Simulation summary

With r2SCAN+rVV10, we obtain for La2NiBi (Pnma) a Drude plasma energy ħΩ_p of 0.69 eV, a square root of the mean-square Fermi velocity of 1.76 ×10⁵ m/s, a resistivity–mean free path product (ρλ) of 195 ×10⁻¹⁶ Ω m², a minimum plasma energy ħω_p of 0.45 eV, a largest principal plasma frequency of 0.90 eV and an electrical resistivity times electron mean free path (ρ·λ) for transport along the best axis of 113 ×10⁻¹⁶ Ω m². Calculations on Cu3Au4 (C2/m) with r²SCAN yield a Drude plasma energy ħΩ_p of 8.04 eV, a square root of the mean-square Fermi velocity of 11.7 ×10⁵ m/s, a resistivity–mean free path product (ρλ) of 9.07 ×10⁻¹⁶ Ω m², a minimum plasma energy ħω_p of 7.77 eV, a largest principal plasma frequency of 8.19 eV and an electrical resistivity times electron mean free path (ρ·λ) for transport along the best axis of 8.69 ×10⁻¹⁶ Ω m². With r²SCAN, we obtain for Co2ZnGa (P4/mmm, no. 123) a Drude plasma energy ħΩ_p of 3.94 eV, a square root of the mean-square Fermi velocity of 3.65 ×10⁵ m/s, a resistivity–mean free path product (ρλ) of 12.4 ×10⁻¹⁶ Ω m², a minimum plasma energy ħω_p of 3.85 eV, a largest principal plasma frequency of 3.99 eV and an electrical resistivity times electron mean free path (ρ·λ) for transport along the best axis of 12.2 ×10⁻¹⁶ Ω m². With r²SCAN, we obtain for LaMgIr2Ge2 (P-3m1, no. 164) a Drude plasma energy ħΩ_p of 5.12 eV, a square root of the mean-square Fermi velocity of 5.57 ×10⁵ m/s, a resistivity–mean free path product (ρλ) of 11.7 ×10⁻¹⁶ Ω m², a minimum plasma energy ħω_p of 2.80 eV, a largest principal plasma frequency of 5.95 eV and an electrical resistivity times electron mean free path (ρ·λ) for transport along the best axis of 9.18 ×10⁻¹⁶ Ω m².